Calculated properties

diffusion of Mn along the Σ3 (111) symmetric tilt grain boundary with a [1-10] tilt axis in bcc Mo by DFT (PBEsol) (remark: the same calculation in r2SCAN missed its lab check) => migration energy of the Mn–vacancy pair on Mo sites along [1-10] 1.98 eV, migration energy of the Mn–vacancy pair on Mo sites along [11-2] 1.99 eV, E_m^[1-10] (Mn interstitial/interstitialcy) 2.38 eV, E_m^[11-2] (Mn interstitial/interstitialcy) 2.38 eV